Computed values

According to transition-state theory on r2SCAN+rVV10, the reaction H* + H* → H2(g) (recombinative desorption) at facing atoms of two dimer rows (Si-H and Si-H) on Si(001)-(2×1), bare except at the reaction site (2.36 nm² cell) (remark: this method missed its lab check on barriers; a bare dimer is flat rather than buckled in some state; a spin crossing wasn't calculated; a state with two lone dangling bonds may have a lower, spin-polarized form; its electronic state is in doubt) has a log k (base 10, s⁻¹), 400 °C of -4.8, a log k (base 10, s⁻¹), 600 °C of -0.6, a log k (base 10, s⁻¹), 800 °C of 2.0 and a log k (base 10, s⁻¹), 1000 °C of 3.8.